{"compound": "Mn15Si26", "space_group": "I-42d, tetragonal", "method": "optB86b-vdW", "formation energy per atom [eV atom⁻¹]": -0.42}
{"compound": "AgSe2Tl", "space_group": "P-31m, trigonal", "method": "OFR2", "formation energy per atom [eV atom⁻¹]": 0.05}
{"compound": "LaNiC2", "space_group": "Amm2", "method": "PBE", "formation energy per atom [eV atom⁻¹]": -0.25}
{"compound": "chromium(III) sulfate (Cr2(SO4)3)", "space_group": "R-3, rhombohedral", "method": "PBE+U", "formation energy per atom [eV atom⁻¹]": -1.88, "observed": "formation enthalpy = -695.7 kcal/mol (298 K)"}